Simulation summary

RbKPdBr4 (space group Pmmm), neutral K vacancy, 28-atom cell; DFT (r2SCAN); total magnetization of the cell: 1 μB; maximum spin magnetic moment on a single atom: 0.122 μB
alpha-CdP2, nickel incorporated on the phosphorus sublattice (NiP) (site 2 of 2), 1 out of 16; r²SCAN+rVV10 (remark: doubtful); total magnetization of the cell: 0.333 μB; maximum spin magnetic moment on a single atom: 0.135 μB